First-principles data

LiRuCl2F4 [No. 113] was studied in r2SCAN+rVV10, where its energy offset ΔE to the next same-spin valence band equals 0.01 eV.
Na4Ni(P2O7)F2 [Imma] was studied in r2SCAN+U, where its energy offset ΔE to the next same-spin valence band equals 0.15 eV.
Tl5CrBr8 [No. 65] was studied in r2SCAN+U+rVV10, where its energy offset ΔE to the next same-spin valence band equals 0.00 eV.
C5H5ClCuN2O3 [C2/c] was studied in r2SCAN+rVV10, where its energy offset ΔE to the next same-spin valence band equals 0.00 eV.